r²SCAN+rVV10 gives Ti substituting for Zr (TiZr) in Zr2PdNi3In2 in P-4m2 (1 out of 8) a DOS near E_F (about ±0.4 eV) of 0.670 states/eV per atom.
r²SCAN+D3(BJ)-ATM predicts that Y substituting for Hf (YHf) in Hf2CSn in R-3m (1 out of 14) has a DOS near E_F (about ±0.4 eV) of 0.393 states/eV per atom.
r²SCAN gives a neutral Pd vacancy defect (VPd) in MgRhPdGa in F-43m (periodic cell with 32 atoms) a DOS near E_F (about ±0.4 eV) of 0.344 states/eV per atom.
HISS predicts that NiAu5Cu6 in Cmmm has a DOS near E_F (about ±0.4 eV) of 0.188 states/eV per atom.
AM05 predicts that Zr substituting for Ti (ZrTi) in TiWMn4 in F-43m (1 out of 4) has a DOS near E_F (about ±0.4 eV) of 1.471 states/eV per atom.
r²SCAN gives a neutral Y vacancy defect (VY) in L12 YPd3 in Pm-3m (periodic cell with 32 atoms) a DOS near E_F (about ±0.4 eV) of 0.688 states/eV per atom.
vdW-DF3-opt2 predicts that a neutral Bi vacancy defect (VBi) (site 2 of 2) in Ca3BiO6 in R-3 (periodic cell with 40 atoms) has a DOS near E_F (about ±0.4 eV) of 0.220 states/eV per atom.
HSE predicts that Ti3MoC4 in R-3m has a DOS near E_F (about ±0.4 eV) of 0.208 states/eV per atom.
r²SCAN gives a neutral Pt vacancy defect (VPt) in half-Heusler YbPtSb (periodic cell with 24 atoms) a DOS near E_F (about ±0.4 eV) of 5.490 states/eV per atom.
HSE predicts that ZrTaCo4 in F-43m has a DOS near E_F (about ±0.4 eV) of 0.518 states/eV per atom, a spin polarisation near the Fermi level of 37.12 % and a largest on-site spin moment of 1.897 Bohr magnetons.
r²SCAN gives a neutral Se vacancy (6-fold site) in Ag3Mn3VSe8 in R-3m (30-atom cell) a DOS near E_F (about ±0.4 eV) of 0.334 states/eV per atom, a spin polarisation near the Fermi level of 95.31 %, a M_tot per cell of 28 Bohr magnetons and a largest on-site spin moment of 4.206 Bohr magnetons.
GGA-PBEsol gives Bi substituting for Ge (BiGe) in a sheet of TaGeTe4 (1 out of 6) a DOS near E_F (about ±0.4 eV) of 0.337 states/eV per atom.